First-principles data

a rearranged form of bare C54-TiSi2(001), after adsorbing 7.7 H per nm², 1.57 nm² cell by r2SCAN+rVV10 (remark: a rebuilt layer, which a real surface needn't reach; from a provisional projection) → mean H-Ti ICOHP (added H bonded to 1 Si and 1 Ti) -1.46 eV, mean H-Ti bond order ICOBI (added H bonded to 1 Si and 1 Ti) 0.25, mean H-Si ICOHP (added H bonded to 1 Si and 1 Ti) -4.14 eV, mean H-Si bond order ICOBI (added H bonded to 1 Si and 1 Ti) 0.54